First-principles data

compound; space group; case; functional; remark; result
diffusion of the pair of substitutional Al and a vacancy on Co sites in bulk fluorite CoSi2; -; -; DFT (PBEsol); "not checked against measurements; the defect's lowest form includes an antisite, and might come apart; a path might leave an antisite behind; may depend on the cell's width"; migration barrier Em 2.60 eV
B2 Hf1; P6/mmm, No. 191; vacancy-mediated migration of beryllium, occupying the Hf lattice site, associated with a missing Hf atom; r2SCAN meta-GGA; "not checked against measurements; activation energies built on it missed their lab check"; "migration barrier within the (001) plane 4.93 eV; maximum saddle-point energy of the dopant-moving jumps, with the lowest dopant–vacancy pair as zero 4.93 eV"
MoN; Pnma; Bi migration by the vacancy mechanism, on Mo's site, paired with a vacancy of Mo, axes b < c < a; PBEsol on r2SCAN geometries; "not checked against measurements; the perfect host can distort, which makes this less sure; a structure wasn't relaxed in its final electronic state; activation energies built on it missed their lab check"; "migration energy along [010] 3.38 eV; upper bound on the 3D migration barrier 3.86 eV; maximum saddle-point energy of the dopant-moving jumps, with the lowest dopant–vacancy pair as zero 0.47 eV"
Ni2Al3; P-3m1; Bi migration by the vacancy mechanism, starting from Bi on Ni's site and a vacancy of Ni, whose lowest pair has Bi moved to Al's site; optB86b-vdW on r2SCAN geometries; "not checked against measurements; an upper bound; activation energies built on it missed their lab check"; "migration barrier within the (001) plane 3.01 eV; upper bound on the 3D migration barrier 3.48 eV; maximum saddle-point energy of the dopant-moving jumps, with the lowest dopant–vacancy pair as zero 2.81 eV"
Si1 Ti1; Pnma, No. 62; vacancy-mediated migration of bismuth, on the Si site, paired with a V_Si, axes b < c < a; r2SCAN meta-GGA; "not checked against measurements; an upper bound; activation energies built on it missed their lab check"; "migration energy along [010] 3.79 eV; upper bound on the 3D migration barrier 4.51 eV; maximum saddle-point energy of the dopant-moving jumps, with the lowest dopant–vacancy pair as zero 0.37 eV"
RhAl; Pm-3m; Ge migration by the vacancy mechanism, on Al's site, paired with a vacancy of Al; PBEsol on r2SCAN geometries; "not checked against measurements; an upper bound; activation energies built on it missed their lab check"; "migration energy for three-dimensional diffusion 2.24 eV; maximum saddle-point energy of the dopant-moving jumps, with the lowest dopant–vacancy pair as zero 1.73 eV"
Al3 Ru2; I4/mmm, No. 139; vacancy-mediated migration of gallium, occupying the Ru lattice site, associated with a missing Ru atom; r2SCAN meta-GGA; "not checked against measurements; an upper bound; activation energies built on it missed their lab check"; "migration barrier within the (001) plane 3.41 eV; upper bound on the 3D migration barrier 6.57 eV; maximum saddle-point energy of the dopant-moving jumps, with the lowest dopant–vacancy pair as zero 2.41 eV"
Ti2CN; I41/amd; Re migration by the vacancy mechanism, an ordered alloy, on Ti's site, paired with a vacancy of Ti; optB86b-vdW on r2SCAN geometries; "not checked against measurements; activation energies built on it missed their lab check"; "migration energy along [100] 4.47 eV; upper bound on the 3D migration barrier 4.92 eV; maximum saddle-point energy of the dopant-moving jumps, with the lowest dopant–vacancy pair as zero 4.35 eV"
ScAl; Pm-3m; V migration by the vacancy mechanism, on Al's site, paired with a vacancy of Al; optB86b-vdW on r2SCAN geometries; "not checked against measurements; the whole cell distorts, so it may depend on the cell's size; an upper bound; activation energies built on it missed their lab check"; "migration energy for three-dimensional diffusion 2.61 eV; maximum saddle-point energy of the dopant-moving jumps, with the lowest dopant–vacancy pair as zero 1.87 eV"
diffusion of the pair of substitutional Al and a vacancy on Si sites along the coincidence interface of tetragonal MoSi2(110) with Ti-terminated TiN(111); -; lattices matched 4:9 by surface cells, in-plane rotation 0.1°, TiN lattice strained to fit by 0.9% and 0.6%; RPBE; "the same calculation in r2SCAN missed its lab check; an idealized interface"; "migration energy along [1̄11] 1.90 eV; Ea for in-plane migration perpendicular to [1̄11] 1.90 eV; excess migration barrier over bulk for the easiest direction 1.34 eV; migration barrier in the easiest direction minus the bulk's, plus the segregation energy 0.61 eV"
body-centered cubic Nb; -; vacancy-mediated chromium diffusion on the niobium sublattice, path: the lowest for long-range travel; RPBE; an unconfirmed saddle; diffusion barrier 1.04 eV
Ni2 Si1; Pnma, No. 62; platinum hopping between interstitial positions, c > a > b; RPBE on r2SCAN geometries; "not checked against measurements; the whole cell distorts, so it may depend on the cell's size"; "migration energy along [010] 1.19 eV; migration barrier within the (100) plane 1.25 eV; migration energy for three-dimensional diffusion 1.39 eV; transition-state solution energy of Pt, highest saddle, vs. elemental bulk Pt 3.84 eV"